DFT results

HISS run on chalcopyrite cadmium germanium diphosphide in I-42d, -3% (110) biaxial strain, out-of-plane dimension fixed (remark: without LO-TO splitting) finished: highest zone-center phonon = 446 cm⁻¹
r2SCAN meta-GGA run on Ga4InP2Sb3 in I-4m2 finished: density = 5.167 g/cm³, mean distance to the nearest neighbour = 2.550 Å, lattice constant a = 4.211 Å, lattice constant c = 29.75 Å, mean distance from the Sb site to its 4 nearest neighbours = 2.626 Å